Crystal  Space group  System  Theory  ⟨dNN⟩ [Å]  Vertical distance between the film's topmost and bottommost nuclei [Å]  Separation of the closest pair of atoms [Å]
Al4MnPt2(0001) surface  #166  film 13.5 angstroms in thickness  PBEsol  2.528  11.75  2.508
BNiTa(001) surface  #63  film 4.6 angstroms in thickness  r²SCAN  2.105  2.977  1.759
NbSbSi(100) surface  #129  film 7.3 angstroms in thickness  r²SCAN  2.648  5.621  2.466
HfMoNiTi(110) surface  #99  film 6.7 angstroms in thickness  r²SCAN  2.606  4.660  2.545